DFT results

Task: estimate the DFT-HSE06 result for thallium cobalt trichloride (TlCoCl$_3$) in P6$_3$/mmc.
Answer: calculated least direct gap 4.24 eV and calculated band gap with spin-orbit coupling 4.21 eV

Q: What does DFT-HSE06 give for HgCoBr$_4$ in P$\bar{4}$2c?
A: The calculated least direct gap is 2.85 eV and the calculated band gap with spin-orbit coupling is 2.81 eV.

Q: What does r2SCAN+rVV10 give for Na$_2$InPuBr$_6$ in R3?
A: The calculated least direct gap is 1.09 eV and the calculated band gap with spin-orbit coupling is 0.93 eV.

Task: estimate the DFT-HSE06 result for C$_{16}$H$_{14}$N$_2$O$_{10}$ in P$\bar{1}$.
Answer: calculated least direct gap 2.94 eV and calculated band gap with spin-orbit coupling 2.91 eV

Q: What does DFT-HSE06 give for LaY$_3$N$_4$ in P2/c?
A: The calculated least direct gap is 1.09 eV and the calculated band gap with spin-orbit coupling is 1.06 eV.

Task: estimate the DFT-HSE06 result for Sr$_3$ZrTi$_2$O$_9$ in P$\bar{3}$m1.
Answer: calculated least direct gap 3.94 eV and calculated band gap with spin-orbit coupling 3.71 eV

Q: What does DFT-HSE06 give for KCuP$_2$O$_6$ in C2/c?
A: The calculated least direct gap is 4.63 eV and the calculated band gap with spin-orbit coupling is 4.59 eV.

Task: estimate the DFT-HSE06 result for CsEuPSe4 in P21/m.
Answer: calculated least direct gap 1.48 eV

Q: What does GW (G₀W₀@r2SCAN) give for arsenic triselenide (As$_2$Se$_3$) in R$\bar{3}$m?
A: The calculated least direct gap is 0.75 eV, the quasiparticle weight at valence top is 0.75, the quasiparticle weight at conduction bottom is 0.77, the calculated band gap with spin-orbit coupling is 0.68 eV and the calculated least direct gap with spin-orbit coupling is 0.68 eV.
When As2Se3 (amorphous) is measured, the optical gap is 1.73 eV (optical absorption and reflectivity). When As2Se3 (phase not stated) is measured, the smallest direct gap is 2.0 eV (single crystal, 300 K, optical absorption).

Q: What does DFT-HSE06 give for CaAsO3 in P-1?
A: The calculated least direct gap is 5.56 eV and the calculated band gap with spin-orbit coupling is 5.36 eV.

Task: estimate the DFT-HSE06 result for Li2SnSe3 in Cc.
Answer: calculated least direct gap 2.21 eV, calculated band gap with spin-orbit coupling 2.12 eV and calculated least direct gap with spin-orbit coupling 2.12 eV

Q: What does DFT-HSE06 give for Mg$_2$Ti$_4$O$_9$ in P$\bar{3}$c1?
A: The calculated least direct gap is 0.91 eV.

Task: estimate the DFT-HSE06 result for Rb2KZnBr5 in I4/mcm.
Answer: calculated least direct gap 4.92 eV and calculated band gap with spin-orbit coupling 4.74 eV

Q: What does DFT-HSE06 give for RbCd2ScBr8 in C2/m?
A: The calculated least direct gap is 3.68 eV, the calculated band gap with spin-orbit coupling is 3.44 eV and the calculated least direct gap with spin-orbit coupling is 3.63 eV.

Task: estimate the DFT-HSE06 result for K2ReI2Br4 in C2/m.
Answer: calculated least direct gap 2.64 eV

Task: estimate the DFT-HSE06 result for RbNdO$_2$ in R$\bar{3}$m (remark: 4f levels left out).
Answer: calculated least direct gap 4.90 eV

Task: estimate the DFT-HSE06 result for (NH$_4$)$_2$PtBr$_6$ in Fm$\bar{3}$m.
Answer: calculated least direct gap 1.97 eV, calculated band gap with spin-orbit coupling 1.91 eV and calculated least direct gap with spin-orbit coupling 2.01 eV

Q: What does DFT-HSE06 give for triclinic thallium antimony sulfide?
A: The calculated least direct gap is 1.88 eV, the calculated band gap with spin-orbit coupling is 1.82 eV and the calculated least direct gap with spin-orbit coupling is 1.82 eV.
Experiment gives it a smallest direct gap of 1.69 eV (300 K, reflectivity) and a band gap of 1.54 eV (300 K, indirect, electroabsorption).

Q: What does DFT-HSE06 give for cesium acetylide (Cs$_2$C$_2$) in P$\bar{6}$2m?
A: The calculated least direct gap is 4.17 eV and the calculated band gap with spin-orbit coupling is 4.11 eV.

Q: What does DFT-HSE06 give for C$_6$H$_{17}$NO$_2$P$_2$ in P$\bar{1}$?
A: The calculated least direct gap is 6.19 eV and the calculated band gap with spin-orbit coupling is 6.19 eV.

Task: estimate the r2SCAN+rVV10 result for C$_{15}$H$_{12}$N$_2$O in P2$_1$.
Answer: calculated least direct gap 2.37 eV

Q: What does DFT-HSE06 give for NaSn(HPO$_4$)F in Pnma?
A: The calculated least direct gap is 4.96 eV, the calculated band gap with spin-orbit coupling is 4.51 eV and the calculated least direct gap with spin-orbit coupling is 4.94 eV.

Q: What does DFT-HSE06 give for CsCrSnCl$_6$ in P312?
A: The calculated least direct gap is 2.77 eV and the calculated band gap with spin-orbit coupling is 2.75 eV.

Task: estimate the r2SCAN+rVV10 result for CsYZn$_2$Cl$_8$ in R$\bar{3}$.
Answer: calculated least direct gap 4.36 eV

Task: estimate the r2SCAN+rVV10 result for C22H24N4O10 in P-1.
Answer: calculated least direct gap 2.13 eV

Task: estimate the r2SCAN+rVV10 result for Nb$_4$S$_9$Br$_8$ in I4mm.
Answer: calculated least direct gap 1.22 eV

Q: What does DFT-r2SCAN give for BaSrBi$_2$O$_6$ in P2$_1$?
A: The calculated least direct gap is 1.43 eV and the calculated band gap with spin-orbit coupling is 0.59 eV.

Q: What does DFT-HSE06 give for Na$_2$NpS$_3$ in C2/m?
A: The calculated least direct gap is 2.60 eV.

Task: estimate the DFT-HSE06 result for HfTi$_2$Pd$_4$Sb$_4$ in I$\bar{4}$2m.
Answer: calculated least direct gap 1.42 eV, calculated band gap with spin-orbit coupling 0.93 eV and calculated least direct gap with spin-orbit coupling 1.36 eV

Task: estimate the DFT-HSE06 result for AgCdCl$_6$ in P$\bar{1}$.
Answer: calculated least direct gap 1.57 eV

Q: What does DFT-HSE06 give for Pb$_2$YSbO$_6$ in C2/c?
A: The calculated least direct gap is 3.95 eV, the calculated band gap with spin-orbit coupling is 3.69 eV and the calculated least direct gap with spin-orbit coupling is 3.69 eV.

Task: estimate the DFT-HSE06 result for CaMn(CO$_3$)$_2$ in R$\bar{3}$.
Answer: calculated least direct gap 5.63 eV